When the 3C polytype of SiC (F-43m) with vanadium substituting for 3.12% of the silicon at a dopant density of 1.5×10²¹ cm⁻³ (neutral dopants in a periodic supercell, lattice constants fixed at the undoped r2SCAN values, -42m site symmetry, without SOC) is calculated with TASK on r2SCAN geometries (remark: not checked against measurements; another form is close in energy, and other methods may prefer it), the computed mean energy of the second-lowest majority-spin V d gap level relative to the VBM is 2.08 eV, the computed bottom of the second-lowest majority-spin V d level in the gap (above the valence band edge) is 1.98 eV, the computed top of the second-lowest majority-spin V d level in the gap (above the valence band edge) is 2.13 eV, the filling of the second-lowest in-gap V d level (majority spin) is 0.0 % and the share on V of the second-lowest majority-spin V d level in the gap is 85 %.